V2CN (P4/mmm), (110) surface, 4.1 Å film / DFT (PBEsol) / work function φ: 3.82 eV
TiPdSi2 (P21/m), (010) surface, 5.3 Å film / DFT (PBEsol) / DOS near EF (about ±0.2 eV): 0.642 states/eV per atom
cubic NaCu₂ (Fd3̄m, #227), Cd_Cu, 1 in every 16 substituted / r2SCAN meta-GGA / unit cell dimension a: 7.229 Å / mean dopant–neighbour distance over the 6 closest atoms: 2.653 Å / volumetric strain based on volume per atom: 3.281 %
NiTeSe (P3m1), (11-20) surface, 5.6 Å film / WC (remark: doubtful: the result may owe much to the strain of another method's geometry) / work function φ: 4.78 eV